First-principles data

Q: What does HSE06 on r²SCAN geometries give for an O atom (bonded to 2 In, 1 Ga and 1 Zn; 2.77 Å from the defect) at an O vacancy holding one H (charge -1; as H on metal; the missing O was bonded to 1 In, 1 Ga and 1 Zn; nearest metals In at 1.6 Å, Ga at 1.7 Å, Zn at 2.5 Å, Zn at 2.7 Å and Ga at 3.7 Å) in glassy InGaZnO4 (remark: such values missed their lab check; a learned potential made the glass; metals trap two of the electrons, and in HSE06 such forms are almost never as stable as charge +1)?
A: The nuclear quadrupole coupling constant C_Q of ¹⁷O is -3.25 MHz.